First-principles data

tetragonal CaRh2Sn (space group No. 123) / r2SCAN / plasma energy ħω_p: 3.12 eV / √⟨v_F²⟩: 5.60 ×10⁵ m/s / ρλ: 29.9 ×10⁻¹⁶ Ω m² / minimum plasma energy ħω_p: 2.80 eV / maximum plasma frequency: 3.69 eV / resistivity–mean free path product along the best axis: 20.8 ×10⁻¹⁶ Ω m²